Simulation summary

With r2SCAN meta-GGA, we obtain for Pt3Au2 (R-3m) a modulus of rigidity of 43 GPa and an elastic modulus of 121 GPa.